Computed values

MnGaSn (I4mm, tetragonal) ((001) biaxial strain, ε = +1%) was studied in mBEEF, where its density of states within about 0.4 eV of the Fermi level equals 0.552 states/eV per atom and its largest spin moment on one atom equals 3.873 μB. BaPtAuGe2 (I-4m2, tetragonal) was studied in HSE03+SOC, where its density of states within about 0.2 eV of the Fermi level equals 0.492 states/eV per atom. Within r²SCAN, VPd2Zn (P4/mmm) (on the lattice of VNi2Zn) is found to have a density of states within about 0.2 eV of the Fermi level of 0.425 states/eV per atom and a mean Fermi velocity of 5.278 10⁵ m/s. YTaO4 (Cmc2_1, orthorhombic) was studied in HSE06, where its calculated band gap equals 5.20 eV. When YTaO4 (phase not stated) is measured, the optical gap is 5.2 eV (luminescence excitation spectrum). Within r2SCAN+D3(BJ), TiTeSe4 (C2/m, monoclinic) is found to have a mean distance from the Ti site to its 6 nearest neighbours of 2.587 Å. Within r²SCAN, La4Zn3Ga (R-3m, rhombohedral) is found to have a density of states within about 0.2 eV of the Fermi level of 1.057 states/eV per atom. Sc2C (Fd-3m, cubic) was studied in LDA (remark: doubtful: it includes the strain energy of another functional's geometry), where its formation energy equals -0.48 eV/atom. BaPb2N2 (P-3m1, trigonal) was studied in r²SCAN, where its calculated smallest direct gap equals 0.607 eV. Mg2Ti2Pd (I4/mmm, tetragonal) was studied in HSE06 (remark: without LO-TO splitting), where its highest zone-center phonon frequency equals 258 cm-1. Within HSE06, CoMn8 (I4/mmm, tetragonal) (lattice parameters set to CoNi8 values) is found to have a net magnetic moment of 3.44 μB/atom. HfSeS (P3m1) (1 + 1 superlattice) was studied in r2SCAN+D3(BJ), where its mean lattice thermal conductivity at 300 K equals 11.57 W/(m K), its lattice thermal conductivity across the c axis at 300 K equals 15.99 W/(m K) and its mean lattice thermal conductivity at 300 K with a single isotope of each element equals 11.68 W/(m K). Zn4S2SeTe (P4mm, tetragonal) was studied in SCAN+rVV10 (remark: doubtful: the cell isn't fully relaxed), where its density of states within about 0.2 eV of the Fermi level equals 0.101 states/eV per atom. CsRbThGeS4 (P2/m) was studied in r²SCAN, where its lowest optical phonon at the zone centre (negative if imaginary) equals -110.3 cm⁻¹. TaCu2Ga3 (P4/mmm) was studied in vdW-DF2, where its lowest optical phonon at the zone centre (negative if imaginary) equals -28.11 cm⁻¹. AgCdPO4 (I-4, tetragonal) (lattice parameters set to NaCdPO4 values) was studied in evGW0@r2SCAN, where its calculated smallest direct gap equals 4.717 eV. Within LDA, RuPdNi2 (P4/mmm, tetragonal) (lattice parameters set to MnPdNi2 values) is found to have a net magnetic moment of 0.00 μB/atom.